First-principles data

formula, space group, system, theory, remark, result
B3 BeS, -, electrons as charge carriers, PBEsol on HSE06 bands, -, drift mobility at 300 K 580 cm²/(V s); weighted mobility at 300 K 430 cm²/(V s); diffusion coefficient at 300 K 15 cm²/s; momentum relaxation time at 300 K 120 fs; acoustic branches share of resistance to nearest 5 percent 20; conductivity mass at 300 K 0.37 m_e
α-quartz SiO2, P3221, holes, PBEsol on HSE06 bands + SOC, "At their thermal speed the carriers would travel less than 0.5 nm between collisions, so transport in bands, which the calculation assumes, doesn't hold", drift mobility at 300 K (a) 0.86 cm²/(V s); drift mobility at 300 K (c) 3.7 cm²/(V s)
wurtzite BP, "P6₃mc, #186", electrons as charge carriers, PBEsol on HSE06 bands, -, drift mobility at 300 K 3700 cm²/(V s); weighted mobility at 300 K 1500 cm²/(V s); diffusion coefficient at 300 K 96 cm²/s; momentum relaxation time at 300 K 690 fs; acoustic branches share of resistance to nearest 5 percent 60; conductivity mass at 300 K 0.33 m_e
MgGeP2, I-42d, holes, PBEsol on HSE06 bands + SOC, -, drift mobility at 300 K 330 cm²/(V s); weighted mobility at 300 K 94 cm²/(V s); diffusion coefficient at 300 K 8.5 cm²/s; momentum relaxation time at 300 K 88 fs; acoustic branches share of resistance to nearest 5 percent 10; conductivity mass at 300 K 0.47 m_e
ScRhF6, R-3, holes, PBEsol on HSE06 bands + SOC, "At their thermal speed the carriers would travel less than 0.5 nm between collisions, so transport in bands, which the calculation assumes, doesn't hold", drift mobility at 300 K (a) 0.11 cm²/(V s); drift mobility at 300 K (c) 0.46 cm²/(V s)
t-HfO₂, -, p-type carriers, PBEsol on HSE06 bands + SOC, "The mobility isn't shown to be converged with the carriers' mesh of wavevectors; Its two meshes differ by a factor of 1.5 or more, so the mobility and what follows from it may be far off; At their thermal speed the carriers would travel less than 0.5 nm between collisions, so transport in bands, which the calculation assumes, doesn't hold", drift mobility at 300 K 3.9 cm²/(V s); weighted mobility at 300 K 46 cm²/(V s); diffusion coefficient at 300 K 0.10 cm²/s; momentum relaxation time at 300 K 4.4 fs; conductivity mass at 300 K 2.0 m_e; density of states mass of all valleys at 300 K 5.1 m_e
B4 Mg1, "Pnma, #62", p-type carriers, PBEsol on HSE06 bands, "Along at least one direction, the mobility isn't converged", drift mobility at 300 K (a) 590 cm²/(V s); drift mobility at 300 K (b) 150 cm²/(V s); drift mobility at 300 K (c) 230 cm²/(V s)
rock-salt BaO, Fm-3m, electrons, PBEsol on HSE06 bands, -, drift mobility at 300 K 45 cm²/(V s); weighted mobility at 300 K 56 cm²/(V s); diffusion coefficient at 300 K 1.2 cm²/s; momentum relaxation time at 300 K 13 fs; acoustic branches share of resistance to nearest 5 percent 5; conductivity mass at 300 K 0.51 m_e
Al1 Ga3 N4, "Cm, #8", electrons as charge carriers, PBEsol on HSE06 bands, -, drift mobility at 300 K 1400 cm²/(V s); weighted mobility at 300 K 160 cm²/(V s); diffusion coefficient at 300 K 36 cm²/s; momentum relaxation time at 300 K 190 fs; acoustic branches share of resistance to nearest 5 percent 15; conductivity mass at 300 K 0.24 m_e
3R-WS2, R3m, holes, PBEsol on HSE06 bands, The mobility isn't shown to be converged with the carriers' mesh of wavevectors, drift mobility at 300 K 550 cm²/(V s); weighted mobility at 300 K 270 cm²/(V s); diffusion coefficient at 300 K 14 cm²/s; momentum relaxation time at 300 K 200 fs; conductivity mass at 300 K 0.64 m_e; density of states mass of all valleys at 300 K 0.62 m_e
3R-MoSe₂, -, electrons as charge carriers, PBEsol on HSE06 bands + SOC, The mobility isn't shown to be converged with the carriers' mesh of wavevectors; The power factor isn't converged with the carriers' mesh of wavevectors, drift mobility at 300 K (a) 290 cm²/(V s); drift mobility at 300 K (c) 380 cm²/(V s)
1T-PtS₂, -, p-type carriers, PBEsol on HSE06 bands + SOC, "Along at least one direction, the mobility isn't converged", drift mobility at 300 K 40 cm²/(V s); weighted mobility at 300 K 250 cm²/(V s); diffusion coefficient at 300 K 1.0 cm²/s; momentum relaxation time at 300 K 21 fs; conductivity mass at 300 K 0.93 m_e; density of states mass of all valleys at 300 K 3.4 m_e
wurtzite-derived BeSiN₂, -, electrons as charge carriers, PBEsol on HSE06 bands, -, drift mobility at 300 K 660 cm²/(V s); weighted mobility at 300 K 440 cm²/(V s); diffusion coefficient at 300 K 17 cm²/s; momentum relaxation time at 300 K 170 fs; acoustic branches share of resistance to nearest 5 percent 15; conductivity mass at 300 K 0.47 m_e
orthorhombic YF₃, -, electrons as charge carriers, PBEsol on HSE06 bands, "Along at least one direction, the mobility isn't converged; At their thermal speed the carriers would travel less than 0.5 nm between collisions, so transport in bands, which the calculation assumes, doesn't hold", drift mobility at 300 K (a) 0.32 cm²/(V s); drift mobility at 300 K (b) 1.9 cm²/(V s); drift mobility at 300 K (c) 1.9 cm²/(V s)
chalcopyrite AgGaS₂, "I4̄2d, #122", electrons as charge carriers, PBEsol on HSE06 bands, -, drift mobility at 300 K 500 cm²/(V s); weighted mobility at 300 K 42 cm²/(V s); diffusion coefficient at 300 K 13 cm²/s; momentum relaxation time at 300 K 58 fs; acoustic branches share of resistance to nearest 5 percent 5; conductivity mass at 300 K 0.20 m_e
PtS, P42/mmc, holes, PBEsol on HSE06 bands + SOC, "Along at least one direction, the mobility isn't converged", drift mobility at 300 K (a) 440 cm²/(V s); drift mobility at 300 K (c) 300 cm²/(V s)
CdI2-type ZrSe₂, -, p-type carriers, PBEsol on HSE06 bands + SOC, -, drift mobility at 300 K (a) 71 cm²/(V s); drift mobility at 300 K (c) 95 cm²/(V s)
MgO2, Pa-3, electrons, PBEsol on HSE06 bands, "At their thermal speed the carriers would travel less than 0.5 nm between collisions, so transport in bands, which the calculation assumes, doesn't hold", drift mobility at 300 K 3.6 cm²/(V s); weighted mobility at 300 K 190 cm²/(V s); diffusion coefficient at 300 K 0.093 cm²/s; momentum relaxation time at 300 K 4.9 fs; acoustic branches share of resistance to nearest 5 percent 5; conductivity mass at 300 K 2.4 m_e
wurtzite AlN, "P6₃mc, #186", p-type carriers, PBEsol on HSE06 bands + SOC, -, drift mobility at 300 K 62 cm²/(V s); weighted mobility at 300 K 130 cm²/(V s); diffusion coefficient at 300 K 1.6 cm²/s; momentum relaxation time at 300 K 35 fs; acoustic branches share of resistance to nearest 5 percent 50; conductivity mass at 300 K 0.99 m_e
geikielite (MgTiO3), R-3, electrons, PBEsol on HSE06 bands, "At their thermal speed the carriers would travel less than 0.5 nm between collisions, so transport in bands, which the calculation assumes, doesn't hold", drift mobility at 300 K 2.0 cm²/(V s); weighted mobility at 300 K 140 cm²/(V s); diffusion coefficient at 300 K 0.052 cm²/s; momentum relaxation time at 300 K 5.2 fs; acoustic branches share of resistance to nearest 5 percent 10; conductivity mass at 300 K 4.6 m_e
half-Heusler ZrCoBi, -, electrons as charge carriers, PBEsol on HSE06 bands + SOC, The mobility isn't shown to be converged with the carriers' mesh of wavevectors; The power factor isn't converged with the carriers' mesh of wavevectors, drift mobility at 300 K 67 cm²/(V s); weighted mobility at 300 K 420 cm²/(V s); diffusion coefficient at 300 K 1.7 cm²/s; momentum relaxation time at 300 K 49 fs; conductivity mass at 300 K 1.3 m_e; density of states mass of all valleys at 300 K 3.4 m_e
α-quartz GeO2, P3121, holes, PBEsol on HSE06 bands + SOC, "At their thermal speed the carriers would travel less than 0.5 nm between collisions, so transport in bands, which the calculation assumes, doesn't hold", drift mobility at 300 K 0.59 cm²/(V s); weighted mobility at 300 K 67 cm²/(V s); diffusion coefficient at 300 K 0.015 cm²/s; momentum relaxation time at 300 K 2.4 fs; acoustic branches share of resistance to nearest 5 percent 15; conductivity mass at 300 K 7.0 m_e
Bi2 O2 Se1, "I4/mmm, #139", p-type carriers, PBEsol on HSE06 bands + SOC, "The mobility isn't shown to be converged with the carriers' mesh of wavevectors; Its two meshes differ by a factor of 1.5 or more, so the mobility and what follows from it may be far off; The power factor isn't converged with the carriers' mesh of wavevectors", drift mobility at 300 K (a) 32 cm²/(V s); drift mobility at 300 K (c) 2.2 cm²/(V s)
FeSi-type RuSi, "P2₁3, #198", electrons as charge carriers, PBEsol on HSE06 bands + SOC, -, drift mobility at 300 K 9.1 cm²/(V s); weighted mobility at 300 K 540 cm²/(V s); diffusion coefficient at 300 K 0.24 cm²/s; momentum relaxation time at 300 K 11 fs; acoustic branches share of resistance to nearest 5 percent 30; conductivity mass at 300 K 2.1 m_e
alpha-B, R-3m, electrons, PBEsol on HSE06 bands, The power factor isn't converged with the carriers' mesh of wavevectors, drift mobility at 300 K 270 cm²/(V s); weighted mobility at 300 K 730 cm²/(V s); diffusion coefficient at 300 K 7.0 cm²/s; momentum relaxation time at 300 K 120 fs; acoustic branches share of resistance to nearest 5 percent 20; conductivity mass at 300 K 0.80 m_e
Al1 Ga1 Sb2, "P4̄m2, #115", electrons as charge carriers, PBEsol on HSE06 bands + SOC, -, drift mobility at 300 K 3800 cm²/(V s); weighted mobility at 300 K 480 cm²/(V s); diffusion coefficient at 300 K 98 cm²/s; momentum relaxation time at 300 K 320 fs; acoustic branches share of resistance to nearest 5 percent 20; conductivity mass at 300 K 0.15 m_e
In1 Si1 Te3, "P3̄1m, #162", p-type carriers, PBEsol on HSE06 bands + SOC, -, drift mobility at 300 K 230 cm²/(V s); weighted mobility at 300 K 51 cm²/(V s); diffusion coefficient at 300 K 5.9 cm²/s; momentum relaxation time at 300 K 40 fs; acoustic branches share of resistance to nearest 5 percent 5; conductivity mass at 300 K 0.31 m_e
S1 Se7 Zn8, "F4̄3m, #216", p-type carriers, PBEsol on HSE06 bands + SOC, -, drift mobility at 300 K 75 cm²/(V s); weighted mobility at 300 K 78 cm²/(V s); diffusion coefficient at 300 K 1.9 cm²/s; momentum relaxation time at 300 K 29 fs; acoustic branches share of resistance to nearest 5 percent 5; conductivity mass at 300 K 0.68 m_e
anatase TiO₂, "I4₁/amd, #141", p-type carriers, PBEsol on HSE06 bands, The power factor isn't converged with the carriers' mesh of wavevectors, drift mobility at 300 K 22 cm²/(V s); weighted mobility at 300 K 180 cm²/(V s); diffusion coefficient at 300 K 0.57 cm²/s; momentum relaxation time at 300 K 22 fs; acoustic branches share of resistance to nearest 5 percent 0.00; conductivity mass at 300 K 1.8 m_e
β-Si₃N₄, "P6₃/m, #176", electrons as charge carriers, PBEsol on HSE06 bands, -, drift mobility at 300 K (a) 110 cm²/(V s); drift mobility at 300 K (c) 420 cm²/(V s)
Zn4SeS3, P-43m, holes, PBEsol on HSE06 bands + SOC, -, drift mobility at 300 K 54 cm²/(V s); weighted mobility at 300 K 74 cm²/(V s); diffusion coefficient at 300 K 1.4 cm²/s; momentum relaxation time at 300 K 25 fs; acoustic branches share of resistance to nearest 5 percent 10; conductivity mass at 300 K 0.82 m_e
wurtzite MgSe, -, p-type carriers, PBEsol on HSE06 bands + SOC, The power factor isn't converged with the carriers' mesh of wavevectors, drift mobility at 300 K (a) 12 cm²/(V s); drift mobility at 300 K (c) 30 cm²/(V s)